DFT results

Within PET-OMat-S (machine-learned potential), Ni8N (P42/mnm) (remark: without LO-TO splitting) is found to have an ω_max(Γ) of 623 cm⁻¹.
Within DFT-PBEsol, BaIn6Si2 (P4/mmm) (remark: without LO-TO splitting) is found to have an ω_max(Γ) of 389 cm⁻¹.
Within rVV10, C2H4Sb4 (P21/c) (remark: without LO-TO splitting) is found to have an ω_max(Γ) of 1835 cm⁻¹.
Within rev-vdW-DF2, Pb2SBr2 (R-3m) (remark: without LO-TO splitting) is found to have an ω_max(Γ) of 211 cm⁻¹.